First-principles data

[PET-OMat-S (machine-learned potential)] Ti₉Al₃C₂N (No. 164): ΔE_mix vs. Pm3̄m Ti₃AlN and Pm3̄m Ti₃AlC = -2.296 meV/atom